| Compound | Space group | System | Functional | Remark | Result |
|---|---|---|---|---|---|
| wurtzite GaN | P63mc | Mn on Ga's site next to Zn on Ga's site, charge 0, spin 3/2, about Cs symmetry | r2SCAN on HSE06 geometries | - | net spin on all the Ga atoms 0.12 electrons; net spin on all the Mn atoms 2.91 electrons; net spin on all the N atoms -0.03 electrons; net spin on all the Zn atoms 0.00 electrons |
| monoclinic InGaZnO4 (IGZO) | P2/m | nitrogen atom occupying an oxygen lattice site paired with a nitrogen atom occupying an oxygen lattice site (N_O–N_O), Ga and Zn ordered in rows, charge +2, spin 1, on the O site with 2 Ga and 2 Zn at a mean 1.99 Å and the O site with 3 In and 1 Zn at a mean 2.12 Å, roughly C1 symmetry | hybrid DFT (HSE06) | the ground state is unsure | net spin on all the Ga atoms 0.06 electrons; net spin on all the In atoms 0.04 electrons; net spin on all the N atoms 1.65 electrons; net spin on all the O atoms 0.15 electrons; net spin on all the Zn atoms 0.09 electrons |
| beta-gallium oxide | - | tungsten atom occupying a gallium lattice site (W_Ga), q = 0, S = 3/2, 6-fold coordinated Ga site with a mean O–Ga distance of 2.00 Å, approximate Cs symmetry | r2SCAN on HSE06 geometries | - | net spin on all the Ga atoms 0.13 electrons; net spin on all the O atoms 0.65 electrons; net spin on all the W atoms 2.23 electrons |
| 3C-gallium phosphide | - | gallium vacancy paired with hydrogen at an interstitial site (V_Ga–H_i), charge state 0, S = 1, approximately C_3v symmetry | DD-PBE0 on HSE06 geometries | - | net spin on all the Ga atoms 0.18 electrons; net spin on all the H atoms 0.04 electrons; net spin on all the P atoms 1.78 electrons |